First-principles data

* 1T-vanadium(IV) sulfide: DFT-LDA density of states N(E) averaged over approximately EF ± 0.4 eV 0.699 states/eV per atom, highest spin magnetic moment among all atomic sites 0.000 μB
* orthorhombic RuNi₃Si₈ (Fmmm, orthorhombic), neutral nickel-site vacancy (site 2 of 2), 24-atom cell: HSE06 hybrid DFT density of states N(E) averaged over approximately EF ± 0.4 eV 0.191 states/eV per atom
* hexagonal YPd₂Al (P6₃/mmc, hexagonal), neutral yttrium on the palladium site, 32-atom cell: AM05 density of states N(E) averaged over approximately EF ± 0.4 eV 0.565 states/eV per atom
* orthorhombic YHf₂N₃ (Immm, orthorhombic), neutral nitrogen-site vacancy (site 1 of 2), 30-atom cell: HSE06 hybrid DFT density of states N(E) averaged over approximately EF ± 0.4 eV 0.221 states/eV per atom